Computed values

compound, symmetry, case, method, result
rhombohedral Sc5Al2N7, R-3m, -, PET-OMAD-S+D3(BJ) (machine-learned potential), shear modulus (VRH average) 160.2 GPa; modulus of elasticity (Hill average) 389.0 GPa; single-crystal elastic constant C11 449.5 GPa; single-crystal elastic constant C12 119.3 GPa; single-crystal elastic constant C13 111.7 GPa; single-crystal elastic constant C33 460.2 GPa
Pb5CdTe6, C2/m, -, PET-MAD-S 1.6 (machine-learned potential), formation energy per atom -0.50 eV/atom
nickeline (NiAs), -, under biaxial strain of -1% in the (10-10) plane, PBE, lowest zone-center optical phonon frequency (negative if imaginary) 116.1 1/cm
Ge2SiN4, P21/m, -, SCAN, calculated E_g 3.22 eV